Simulation summary

Within r2SCAN, Te segregated at the Σ5 (310)[001] symmetric tilt grain boundary in fcc Cu (solute swapped for a Cu atom 1.1 Å from the plane of the boundary, one per 0.81 nm² of boundary area) (remark: this method missed its lab check) is found to have a dopant or impurity segregation energy, bulk Cu substitutional site as zero (negative if trapped) of -0.90 eV.
Pd at the coincidence interface of Cu(111) with N-terminated TiN(111) (one solute atom per 0.66 nm², matched at 4:3 surface cells, rotated by 30°, TiN strained by -2.4% and -2.4%) was studied in PBEsol (remark: not checked against measurements; an idealized interface, with no sites tried inside the TiN), where its solute binding energy at the most stable site relative to a substitutional site in bulk Cu, negative if bound equals -0.02 eV.
Ag at the coincidence-site interface formed by joining Cu(111) to Ru(0001) (area per solute 0.72 nm², surface cell ratio 13:12, relative rotation 16.1°, residual Ru strain -2.7% / -2.7%) was studied in RPBE (remark: not checked against measurements; an idealized interface, with no sites tried inside the Ru), where its solute binding energy at the most stable site relative to a substitutional site in bulk Cu, negative if bound equals -0.09 eV.
Zr at the coincidence interface of Cu(111) with bcc Ta(110) (substituting on the most open Cu site, one solute atom per 0.78 nm², matched at 14:10 surface cells, rotated by 10.2°, Ta strained by 3.1% and -2.7%) was studied in r2SCAN (remark: not checked against measurements; an idealized interface, with no sites tried inside the Ta), where its dopant or impurity segregation energy, bulk Cu substitutional site as zero (negative if trapped) equals -0.34 eV.
Within RPBE, interfacial S in the Cu(111)/Ta-TaN(0001) coincidence interface (Ta-terminated TaN, WC structure type) (Γ = 1/0.66 atoms/nm², 4:3 interface supercell, twisted by 30°, TaN lattice strained -0.6% and -0.6%) (remark: not checked against measurements; an idealized interface, with no sites tried inside the TaN) is found to have a solute binding energy at the most stable site relative to a substitutional site in bulk Cu, negative if bound of -1.08 eV.
Ag at the coincidence boundary between Cu (111) and hexagonal wurtzite AlN (0001) terminated by Al (most compressed Cu site substituted (one solute per 0.72 nm²), 13:9 commensurate cells, misorientation 13.9°, AlN strains -2.2% and -2.2%) was studied in r2SCAN (remark: not checked against measurements; an idealized interface, with no sites tried inside the AlN), where its dopant or impurity segregation energy, bulk Cu substitutional site as zero (negative if trapped) equals 0.03 eV.